HISS predicts that rhombohedral Cu3Ni3Ti2 (10-10) [R32, #155] (t_film = 3.9 Å) has a density of states N(E) averaged over approximately EF ± 0.2 eV of 0.373 states/eV per atom. r2SCAN+SOC gives La2Au2Ga [P4/mbm] a density of states N(E) averaged over approximately EF ± 0.2 eV of 0.650 states/eV per atom. HSE06 predicts that body-centered cubic Au (311) (t_film = 6.4 Å) has a density of states N(E) averaged over approximately EF ± 0.2 eV of 0.249 states/eV per atom. HISS predicts that orthorhombic Pt5RhTa6 (001) [Immm, #71] (t_film = 17.8 Å) has a density of states N(E) averaged over approximately EF ± 0.2 eV of 0.478 states/eV per atom. v2-sregTM predicts that tetragonal Sr2Sb2Te [I4/mmm, #139] (remark: doubtful) has a density of states N(E) averaged over approximately EF ± 0.2 eV of 0.101 states/eV per atom. r2SCAN gives monoclinic AuAsTe4 (010) [C2/m, #12] (t_film = 8.4 Å) a density of states N(E) averaged over approximately EF ± 0.2 eV of 0.440 states/eV per atom. r2SCAN+D3(BJ)+SOC predicts that tetragonal SnAlZn2Ba (100) [I4mm, #107] (t_film = 6.9 Å) has a density of states N(E) averaged over approximately EF ± 0.2 eV of 0.434 states/eV per atom. PBEsol predicts that tetragonal NiCo2B (110) [I-4, #82] (t_film = 11.8 Å) (remark: doubtful: the cells may differ in a second way, such as a distortion that only some of them made, so their differences needn't come from the stated change) has a density of states N(E) averaged over approximately EF ± 0.2 eV of 1.051 states/eV per atom and a spin polarization near EF of -51.01 %. r2SCAN gives monoclinic In3CuAgAu (110) [C2/m, #12] (t_film = 4.7 Å) (remark: doubtful) a density of states N(E) averaged over approximately EF ± 0.2 eV of 0.395 states/eV per atom. PBEsol predicts that cubic InRh4Se8 (001) [F-43m, #216] (t_film = 5.3 Å) has a density of states N(E) averaged over approximately EF ± 0.2 eV of 0.619 states/eV per atom. MVS predicts that a (001) thin film of Ga2PdBa2 (film thickness ~11 Å, plane indexed on the ordered lattice) has a density of states N(E) averaged over approximately EF ± 0.2 eV of 0.779 states/eV per atom. HSEsol+SOC gives trigonal NbTiHfN3 (11-20) [P3m1, #156] (t_film = 7.7 Å) a density of states N(E) averaged over approximately EF ± 0.2 eV of 0.283 states/eV per atom.